DFT results

Crystal  Space group  Method  Result
NaCa4  No. 194  DFT-r2SCAN  phonon-limited resistivity at 300 K along the best direction in r2SCAN 7.33 μΩ cm; ratio of the highest to the lowest resistivity by direction in r2SCAN 1.64; phonon-limited resistivity at 77 K by Ziman's formula in r2SCAN 1.86 μΩ cm; rise of the phonon-limited resistivity with temperature at 300 K in r2SCAN 0.35 % per K; Drude lifetime of the electrons at 300 K in r2SCAN 35.7 fs; plasma energy in r2SCAN 3.72 eV
In3Pb  No. 221  r²SCAN+rVV10  net magnetic moment 0.00 μB/atom